DFT results

Er2(CO3)3 (space group No. 199) by r2SCAN => mean Bader basin volume (Er) 12.7 Å³, mean Bader basin volume (C) 3.2 Å³, mean Bader basin volume (O) 14.9 Å³
RaTiO3 (radium titanium oxide) (space group No. 221) by r2SCAN => mean Bader basin volume (Ra) 22.4 Å³, mean Bader basin volume (Ti) 7.2 Å³, mean Bader basin volume (O) 12.3 Å³
Gd5V2O12 (gadolinium vanadium oxide) (space group No. 5) by r²SCAN+U => mean Bader basin volume (Gd) 14.6 Å³, mean Bader basin volume (V) 6.6 Å³, mean Bader basin volume (O) 13.9 Å³
Mn2Fe4GeSi (space group No. 166) by r2SCAN => mean Bader basin volume (Mn) 10.4 Å³, mean Bader basin volume (Fe) 11.3 Å³, mean Bader basin volume (Ge) 14.3 Å³, mean Bader basin volume (Si) 12.9 Å³
intermetallic BaLa3In4 (space group No. 51) by r2SCAN => mean Bader basin volume (Ba) 28.7 Å³, mean Bader basin volume (La) 27.1 Å³, mean Bader basin volume (In) 37.0 Å³
C14H14CdN4S2 (space group No. 14) by r²SCAN+rVV10 => mean Bader basin volume (Cd) 15.3 Å³, mean Bader basin volume (C) 11.4 Å³, mean Bader basin volume (N) 16.7 Å³, mean Bader basin volume (H) 6.2 Å³, mean Bader basin volume (S) 29.9 Å³
intermetallic MnPd6Au2 (space group No. 2) by r2SCAN => mean Bader basin volume (Mn) 10.9 Å³, mean Bader basin volume (Pd) 15.6 Å³, mean Bader basin volume (Au) 17.5 Å³
AmPt6B2 (americium platinum boride) (space group No. 191) by r2SCAN => mean Bader basin volume (Am) 19.9 Å³, mean Bader basin volume (Pt) 19.7 Å³, mean Bader basin volume (B) 5.8 Å³
V3SiC (space group No. 63) by r2SCAN => mean Bader basin volume (V) 9.8 Å³, mean Bader basin volume (Si) 17.3 Å³, mean Bader basin volume (C) 10.6 Å³
Cu6Ge5 (space group C2/c) by r2SCAN => mean Bader basin volume (Cu) 12.3 Å³, mean Bader basin volume (Ge) 17.7 Å³
intermetallic CaAg2Ga3 (space group No. 191) by r2SCAN => mean Bader basin volume (Ca) 14.6 Å³, mean Bader basin volume (Ag) 20.5 Å³, mean Bader basin volume (Ga) 19.7 Å³
CaPd4P2 (calcium palladium phosphide) (space group No. 65) by r2SCAN => mean Bader basin volume (Ca) 12.3 Å³, mean Bader basin volume (Pd) 17.1 Å³, mean Bader basin volume (P) 15.8 Å³
intermetallic Ba2Mg4In3Sn (space group No. 115) by r2SCAN => mean Bader basin volume (Ba) 30.9 Å³, mean Bader basin volume (Mg) 10.4 Å³, mean Bader basin volume (In) 49.8 Å³, mean Bader basin volume (Sn) 45.1 Å³
Yb2Cd(BO3)2 (space group No. 12) by r2SCAN => mean Bader basin volume (Yb) 14.4 Å³, mean Bader basin volume (Cd) 13.9 Å³, mean Bader basin volume (B) 1.6 Å³, mean Bader basin volume (O) 13.4 Å³
Y5Ga3 (space group P63/mcm) by r2SCAN => mean Bader basin volume (Y) 19.8 Å³, mean Bader basin volume (Ga) 37.7 Å³
intermetallic MgZnAl2 (space group No. 62) by r2SCAN => mean Bader basin volume (Mg) 6.8 Å³, mean Bader basin volume (Zn) 27.4 Å³, mean Bader basin volume (Al) 18.0 Å³